Crystal & Functional & Remark & lg(k$_{fwd}$/s⁻¹) at 200 °C & lg(k$_{fwd}$/s⁻¹) at 300 °C & lg(k$_{fwd}$/s⁻¹) at 400 °C & lg(k$_{rev}$/s⁻¹) at 300 °C, site-normalised, unit coverages \\
\hline
the reaction CH3C(C)C(C)CH2* → CH2C(C)C(C)CH2* + H* on Ru(10-15) & harmonic transition-state theory on r2SCAN+rVV10//rev-vdW-DF2 & the same calculation in rev-vdW-DF2 missed its lab check on barriers & 5.8 & 7.0 & 7.8 & 3.9 \\
*CH$_2$CC → *CHCC + *H over Mo(321) & harmonic transition-state theory on rev-vdW-DF2 & this method missed its lab check on barriers & 8.8 & 9.5 & 10.0 & 3.9 \\